## oxygen vacancy (V_O) close to the interface between amorphous Al₂O₃ and amorphous InGa₃Zn₂O₈, 1.9 Å into the amorphous Al2O3 from interface 2, total charge +1, reaction: H in the O vacancy → the vacancy + H on a nearby anion
HISS results
remark: one path at one site in one model; more than one step, with one saddle converged; not checked against measurements
forward barrier height: 2.88 eV
reverse barrier: 0.89 eV

## N,N'-dimethyl-2,4-pentanediimine (enamine) adsorbed on hydroxylated α-Al2O3(0001), with 15.3 bridging OH per nm², coverage 0.73 × 10¹⁴ cm⁻², molecular state
r2SCAN+rVV10 results
remark: not checked against measurements
binding energy to the surface (negative if bound): -1.07 eV

## gaseous AlCl(NH2)2
PBE0-D3(BJ) results
total dipole moment: 2.42 D
HOMO energy level: -7.34 eV
calculated HOMO-LUMO energy gap: 6.61 eV
ZPE: 139.0 kJ mol⁻¹
standard entropy S° at 298 K: 327 J/(mol K)
harmonic wavenumber of the strongest infrared band: 349 cm⁻¹

## monoclinic (P21/c) HfO2 with Ca on 3.12% of the cation sites and compensating vacancies on 1.56% of the O sites, clamped to the polar phase's (001) plane at +2% biaxial strain, in its own lowest orientation, one quasi-random Hf31CaO63 cell
r²SCAN results
remark: not checked against measurements
energy above the polar Pca2_1 film: -87.2 meV per formula unit

## wurtzite AlN co-doped with Be (12.5% of cation sites) and Ti (12.5% of cation sites), σ = 0, single SQS configuration, Al₃₆Be₆Ti₆N₄₈
r2SCAN+rVV10 results
remark: the same calculation in HSE06 missed its lab check
calculated Eg (counting any defect levels): 2.0 eV

## decomposition of surface-bound HCHO to surface-bound CH₂ and oxygen adatom on Mo(321)
r2SCAN+rVV10//rev-vdW-DF2 results
remark: the same calculation in rev-vdW-DF2 missed its lab check
reaction barrier measured from the adsorbed reactant: 0.25 eV
energy of the activated complex relative to the reactant in the gas phase: -2.59 eV

## gaseous SnCl(OMe)⁺, doublet, cation of: chloro(methoxo)tin
ωB97X-D3(BJ) results
Hirshfeld charge on Sn: 0.81 e
Hirshfeld charge on Cl: -0.11 e
Hirshfeld charge on the methoxy ligand: 0.30 e
Hirshfeld spin population on the Sn atom: 0.01
Hirshfeld spin population on the Cl atom: 0.02
methoxido ligand spin population from Hirshfeld analysis: 0.98

## the reaction MoO(NH)(OH)* → MoO(NH)* + OH* on Mo/N-terminated β-Mo2N(001)
RPBE//rev-vdW-DF2 results
remark: the program warned about an electronic state
reaction barrier measured from the adsorbed reactant: 0.50 eV